First-principles data

1. Dy2ZrS5 [Pnma], (001) surface: r2SCAN meta-GGA surface energy 0.56 J/m2
2. Ru2LuP2 [I4/mmm, #139], (001) slab: r2SCAN meta-GGA surface energy 1.30 J/m2
3. bismuth calcium niobate (CaBi2Nb2O9) [Cmc21, #36], (100) slab: r2SCAN+rVV10 surface energy 1.01 J/m2
4. ordered CdSnAs1.5P0.5 [C2, #5], (100) slab: r2SCAN meta-GGA surface energy 0.62 J/m2
5. ScRhGe [P-62m], (10-11) surface: r2SCAN meta-GGA surface energy 1.81 J/m2
6. RhMn8 [I4/mmm, #139], (211) slab: r2SCAN meta-GGA surface energy 1.88 J/m2
7. Al2Cu3Pd4 [I4/mmm, #139], (118) slab: DFT (PBEsol) surface energy 1.84 J/m2
8. LaCuSe2 [P21/c], (001) surface: r2SCAN meta-GGA surface energy 0.52 J/m2
9. BaYCuS3 [Cmcm], (011) surface: r2SCAN+rVV10 surface energy 0.74 J/m2
10. defect chalcopyrite cadmium selenogallate, (101) slab: r2SCAN+rVV10 surface energy 0.59 J/m2
11. Ce11O20 [P-1], (1-20) surface: r2SCAN meta-GGA surface energy 0.80 J/m2
12. strontium yttrium niobate (Sr2YNbO6) [Fm-3m, #225], (311) slab: r2SCAN+rVV10 (remark: perhaps lowered by a distortion) surface energy 1.33 J/m2
13. PbCa3Se4 [Pm-3m, #221], (210) slab: r2SCAN+rVV10 surface energy 0.69 J/m2
14. Al2CTe [I-42d, #122], (101) slab: r2SCAN+rVV10 surface energy 1.17 J/m2
15. Bi2FeGaO6 [P1], (100) surface: r2SCAN+U surface energy 0.70 J/m2
16. NiAg2F6 [P42/mnm, #136], (102) slab: r2SCAN meta-GGA surface energy 0.49 J/m2
17. Mg3Au2Zn [Cmmm], (151) surface: r2SCAN meta-GGA surface energy 0.91 J/m2
18. BaAg2SiTe4 [I222], (031) surface: r2SCAN+rVV10 surface energy 0.47 J/m2
19. Al3Au7Ca2 [P2/m, #10], (101) slab: r2SCAN meta-GGA surface energy 0.97 J/m2
20. PdBi [P63/mmc], (10-10) surface: r2SCAN meta-GGA surface energy 0.71 J/m2
21. Al3Ti4 [P6/mmm, #191], (11-21) slab: r2SCAN meta-GGA surface energy 2.06 J/m2
22. gallium mononitride (GaN), (11-20) slab: r2SCAN meta-GGA surface energy 1.96 J/m2
23. silicon(II) sulfide (SiS) [Pnma, #62], (210) slab: r2SCAN+D4 surface energy 0.18 J/m2
24. HfMoO4 [C2/m], (31-2) surface: DFT (PBEsol) surface energy 1.13 J/m2